{"formula": "non-crystalline InGaZnO4", "case": "In atom (bonded to 6 O; 3.30 Å from the defect) at an O vacancy holding two H (charge 0; as two H on metals; the missing O was bonded to 2 In and 1 Zn; nearest metals In at 2.0 Å, In at 2.4 Å, Zn at 3.2 Å, Ga at 3.3 Å and Ga at 3.6 Å)", "xc": "HSE06 on r2SCAN geometries", "remark": "such values missed their lab check, which had only other elements; a learned potential made the glass", "indium-115 quadrupolar coupling C_Q [MHz]": -227}